Calculated properties

[ωB97M-V//ωB97X-D3(BJ)] the gas-phase dissociative electron attachment e⁻ + Ti(OH) → Ti⁻ + OH (remark: not checked against measurements; a ground state's spin is unsure): thermochemical threshold energy at 0 K = 4.31 eV
[r2SCAN-D4//ωB97X-D3(BJ)] the gas-phase dissociative ionization e⁻ + AlMe(NCO) → Al(NCO)⁺ + CH3 + 2 e⁻ (remark: not checked against measurements): thermochemical threshold energy at 0 K = 10.50 eV
[PBE0-D3(BJ)//ωB97X-D3(BJ)] gas-phase reaction e + Fe(C4H6)(CO) → CO⁺ + Fe(C4H6) + 2e, ligand: butadiene (remark: not checked against measurements): thermochemical threshold energy at 0 K = 15.63 eV
[PBE0-D3(BJ)//ωB97X-D3(BJ)] gas-phase ion-pair formation e⁻ + CuCp2 → CuCp⁺ + Cp⁻ + e⁻ (remark: not checked against measurements): thermochemical threshold energy at 0 K = 7.79 eV
[ωB97M-V//ωB97X-D3(BJ)] the gas-phase ion-pair formation e⁻ + NiI2 → NiI⁺ + I⁻ + e⁻ (remark: not checked against measurements; a ground state's spin is unsure): thermochemical threshold energy at 0 K = 7.89 eV
[PBE0-D3(BJ)//ωB97X-D3(BJ)] Mo(CO)3⁻ formation by electron attachment to gas-phase MoH(CO)3 with loss of a neutral hydrogen atom (remark: not checked against measurements): thermochemical threshold energy at 0 K = 0.38 eV
[CCSD(T)//ωB97X-D3(BJ)] the gas-phase dissociative electron attachment e⁻ + Al(nPr)Cl2 → Al(nPr)Cl⁻ + Cl (remark: not checked against measurements): thermochemical threshold energy at 0 K = 3.50 eV
[CCSD(T)//ωB97X-D3(BJ)] appearance of H⁺ from gaseous PH2(NCO) under electron impact (co-products: PH(NCO) + 2 e⁻) (remark: not checked against measurements): thermochemical threshold energy at 0 K = 16.84 eV
[PBE0-D3(BJ)//ωB97X-D3(BJ)] gas-phase ion-pair formation e⁻ + Hacnac → CH3C(O)CHC(CH3)NH⁻ + CH3⁺ + e⁻, parent molecule: 4-methylamino-3-penten-2-one (remark: not checked against measurements): thermochemical threshold energy at 0 K = 11.08 eV
[B2GP-PLYP-D3(BJ)//ωB97X-D3(BJ)] gas-phase ion-pair formation e⁻ + Mn(allyl)2 → Mn(allyl)⁺ + allyl⁻ + e⁻ (remark: not checked against measurements; a ground state's spin is unsure; spin-contaminated): thermochemical threshold energy at 0 K = 8.44 eV
[CCSD(T)//ωB97X-D3(BJ)] W⁺ + NH2 + 2e⁻ product channel in the electron ionization of gas-phase W(NH2) (remark: not checked against measurements; a ground state's spin is unsure): thermochemical threshold energy at 0 K = 11.44 eV
[r2SCAN-D4//ωB97X-D3(BJ)] the gas-phase dissociative ionization e⁻ + Ir(Me-amd)(CO)2 → Ir(CO)2 + Me-amd⁺ (rearranged) + 2 e⁻, Me-amd: N,N'-dimethylacetamidinato (remark: not checked against measurements): thermochemical threshold energy at 0 K = 12.61 eV
[CCSD(T)//ωB97X-D3(BJ)] V(O)H⁻ formation by electron attachment to gas-phase V(O)H2 with loss of a neutral hydrogen atom (remark: not checked against measurements; some of this molecule's thresholds have a large triples correction): thermochemical threshold energy at 0 K = 1.32 eV
[PBE0-D3(BJ)//ωB97X-D3(BJ)] appearance of F⁺ from gaseous TeF3 under electron impact (co-products: TeF2 + 2 e⁻) (remark: not checked against measurements): thermochemical threshold energy at 0 K = 20.69 eV
[PBE0-D3(BJ)//ωB97X-D3(BJ)] gas-phase dissociative ionization e⁻ + WO2(OMe) → WO(OMe)⁺ + O + 2 e⁻ (remark: not checked against measurements; a ground state's spin is unsure): thermochemical threshold energy at 0 K = 14.80 eV
[CCSD(T)//ωB97X-D3(BJ)] gas-phase dissociative electron attachment e⁻ + NEtMe2 → NMe2⁻ + C2H5, parent molecule: ethyldimethylamine (remark: not checked against measurements): thermochemical threshold energy at 0 K = 2.80 eV